Ni1 Pt1 Ru4 in Pm, Pm-ordered by HSE (remark: doubtful: it includes the strain energy of another functional's geometry) => energy relative to the ordered Amm2 structure -10.55 meV atom⁻¹
PbHg3Te4 in Pm by rMS-RPBEl (remark: doubtful: it includes the strain energy of another functional's geometry) => energy relative to the ordered Amm2 structure -0.003 meV atom⁻¹
Al3 As2 Ga1 P1 Sb1 in Imm2, Imm2-ordered, unlike-pair fraction 100% by GFN1-xTB (tight binding) => energy relative to the ordered Amm2 structure -3.849 meV atom⁻¹
C4 Cr1 Mo2 W1 in Imm2, Imm2-ordered, unlike-pair fraction 44% by SCAN+rVV10 (remark: doubtful: it includes the strain energy of another functional's geometry) => energy relative to the ordered Amm2 structure -0.203 meV atom⁻¹
F7 In1 K1 Tl1 in Immm, Imm2-ordered, unlike-pair fraction 100% by vdW-DF-cx (remark: doubtful: it includes the strain energy of another functional's geometry) => energy relative to the ordered Amm2 structure -2.462 meV atom⁻¹
Ba2Mg6Si2Ge in Cm by HSE (remark: doubtful: it includes the strain energy of another functional's geometry) => energy relative to the ordered Amm2 structure 0.015 meV atom⁻¹
C4 Hf1 Si3 in Amm2, Pm-ordered by GFN1-xTB (tight binding) => energy relative to the ordered Amm2 structure 0.009 meV atom⁻¹
CaY2Au2AgIn3 in Ima2 by BEEF-vdW (remark: doubtful: it includes the strain energy of another functional's geometry) => energy relative to the ordered Amm2 structure -4.164 meV atom⁻¹